LuPt (No. 62), r2SCAN structure, axes b < c < a
functional: HSE06
product ρλ of resistivity and mean free path (constant mean free path, along a): 14.9 ×10⁻¹⁶ Ω m²
product ρλ of resistivity and mean free path (constant mean free path, along b): 11.5 ×10⁻¹⁶ Ω m²
product ρλ of resistivity and mean free path (constant mean free path, along c): 22.6 ×10⁻¹⁶ Ω m²
product ρλ of resistivity and mean free path (constant mean free path, from the conductivity's mean over directions): 15.1 ×10⁻¹⁶ Ω m²

SnNbS2 (No. 194), r2SCAN structure
functional: r2SCAN + spin-orbit coupling
product ρλ of resistivity and mean free path (constant mean free path, along a): 17.7 ×10⁻¹⁶ Ω m²
product ρλ of resistivity and mean free path (constant mean free path, along c): 73.3 ×10⁻¹⁶ Ω m²
product ρλ of resistivity and mean free path (constant mean free path, from the conductivity's mean over directions): 23.7 ×10⁻¹⁶ Ω m²

Cu3SbS4 (Pmn21), r2SCAN structure, axes c < b < a
functional: r2SCAN
remark: its Fermi surface is small, so slight doping could change this greatly; it has a gap, or nearly one, in some functional, so may be no metal
product ρλ of resistivity and mean free path (constant mean free path, along a): 1080 ×10⁻¹⁶ Ω m²
product ρλ of resistivity and mean free path (constant mean free path, along b): 1610 ×10⁻¹⁶ Ω m²
product ρλ of resistivity and mean free path (constant mean free path, along c): 1990 ×10⁻¹⁶ Ω m²
product ρλ of resistivity and mean free path (constant mean free path, from the conductivity's mean over directions): 1470 ×10⁻¹⁶ Ω m²

HfRhSi (No. 62), r2SCAN structure, axes b < a < c
functional: r2SCAN + spin-orbit coupling
product ρλ of resistivity and mean free path (constant mean free path, along a): 22.1 ×10⁻¹⁶ Ω m²
product ρλ of resistivity and mean free path (constant mean free path, along b): 16.3 ×10⁻¹⁶ Ω m²
product ρλ of resistivity and mean free path (constant mean free path, along c): 15.0 ×10⁻¹⁶ Ω m²
product ρλ of resistivity and mean free path (constant mean free path, from the conductivity's mean over directions): 17.3 ×10⁻¹⁶ Ω m²

YNi4B (P6/mmm)
functional: r2SCAN
remark: not checked against measurements
product ρλ of resistivity and mean free path (constant mean free path, along a): 24.6 ×10⁻¹⁶ Ω m²
product ρλ of resistivity and mean free path (constant mean free path, along c): 9.29 ×10⁻¹⁶ Ω m²
product ρλ of resistivity and mean free path (constant mean free path, averaged over directions): 15.9 ×10⁻¹⁶ Ω m²

La3HfSb5 (No. 193), r2SCAN structure
functional: HSE06
remark: without dispersion, so weakly bound layers or chains may lie too far apart
product ρλ of resistivity and mean free path (constant mean free path, along a): 79.5 ×10⁻¹⁶ Ω m²
product ρλ of resistivity and mean free path (constant mean free path, along c): 20.6 ×10⁻¹⁶ Ω m²
product ρλ of resistivity and mean free path (constant mean free path, from the conductivity's mean over directions): 40.8 ×10⁻¹⁶ Ω m²

hafnium digermanide (No. 63), r2SCAN structure, axes c < a < b
functional: HSE06
product ρλ of resistivity and mean free path (constant mean free path, along a): 19.1 ×10⁻¹⁶ Ω m²
product ρλ of resistivity and mean free path (constant mean free path, along b): 47.0 ×10⁻¹⁶ Ω m²
product ρλ of resistivity and mean free path (constant mean free path, along c): 16.6 ×10⁻¹⁶ Ω m²
product ρλ of resistivity and mean free path (constant mean free path, from the conductivity's mean over directions): 22.4 ×10⁻¹⁶ Ω m²

Ti3AlC (No. 221), r2SCAN structure
functional: r2SCAN
remark: the lattice has imaginary phonons at 295 K in one or more functionals
product ρλ of resistivity and mean free path (constant mean free path): 16.4 ×10⁻¹⁶ Ω m²

YCoC2 (Amm2), r2SCAN structure, axes a < b < c
functional: PBEsol
product ρλ of resistivity and mean free path (constant mean free path, along a): 19.5 ×10⁻¹⁶ Ω m²
product ρλ of resistivity and mean free path (constant mean free path, along b): 29.2 ×10⁻¹⁶ Ω m²
product ρλ of resistivity and mean free path (constant mean free path, along c): 28.1 ×10⁻¹⁶ Ω m²
product ρλ of resistivity and mean free path (constant mean free path, from the conductivity's mean over directions): 24.8 ×10⁻¹⁶ Ω m²

ZrCu2P2 (P-3m1), r2SCAN structure
functional: r2SCAN
product ρλ of resistivity and mean free path (constant mean free path, along a): 51.5 ×10⁻¹⁶ Ω m²
product ρλ of resistivity and mean free path (constant mean free path, along c): 31.4 ×10⁻¹⁶ Ω m²
product ρλ of resistivity and mean free path (constant mean free path, from the conductivity's mean over directions): 42.4 ×10⁻¹⁶ Ω m²

Ca2Pd2Ga (C2/c), r2SCAN structure, axes b < c < a
functional: r2SCAN + spin-orbit coupling
product ρλ of resistivity and mean free path (constant mean free path, from the conductivity's mean over directions): 35.7 ×10⁻¹⁶ Ω m²

full-Heusler LiRhGa2
functional: TASK
remark: not checked against measurements
product ρλ of resistivity and mean free path (constant mean free path): 8.23 ×10⁻¹⁶ Ω m²

NbPtGe (No. 62), r2SCAN structure, axes b < a < c
functional: HSE06
product ρλ of resistivity and mean free path (constant mean free path, along a): 21.5 ×10⁻¹⁶ Ω m²
product ρλ of resistivity and mean free path (constant mean free path, along b): 23.5 ×10⁻¹⁶ Ω m²
product ρλ of resistivity and mean free path (constant mean free path, along c): 19.6 ×10⁻¹⁶ Ω m²
product ρλ of resistivity and mean free path (constant mean free path, from the conductivity's mean over directions): 21.4 ×10⁻¹⁶ Ω m²

LiMg2Tl (No. 225), r2SCAN structure
functional: LAK
remark: the lattice has imaginary phonons at 295 K in one or more functionals
product ρλ of resistivity and mean free path (constant mean free path): 21.6 ×10⁻¹⁶ Ω m²

Ni2VAl (Fm-3m), r2SCAN structure
functional: HSE06
remark: the lattice has imaginary phonons at 295 K in one or more functionals
product ρλ of resistivity and mean free path (constant mean free path): 11.6 ×10⁻¹⁶ Ω m²

Re3Ge7 (No. 63), r2SCAN structure, axes a < b < c
functional: r2SCAN + spin-orbit coupling
product ρλ of resistivity and mean free path (constant mean free path, along a): 37.1 ×10⁻¹⁶ Ω m²
product ρλ of resistivity and mean free path (constant mean free path, along b): 138 ×10⁻¹⁶ Ω m²
product ρλ of resistivity and mean free path (constant mean free path, along c): 180 ×10⁻¹⁶ Ω m²
product ρλ of resistivity and mean free path (constant mean free path, from the conductivity's mean over directions): 75.5 ×10⁻¹⁶ Ω m²